r2SCAN meta-GGA gives hexagonal Sc5Sn3 in P63/mcm an E_form of -0.75 eV atom⁻¹.
r2SCAN+rVV10 gives tetragonal BaAg2SiSe4 in I-42m an E_form of -0.91 eV atom⁻¹.
r2SCAN+U+rVV10 predicts that Ni3Si2O5(OH)4 in P31m has an E_form of -1.84 eV atom⁻¹.
r2SCAN+rVV10 predicts that Ta2MoS6 in Cm has an E_form of -1.12 eV atom⁻¹.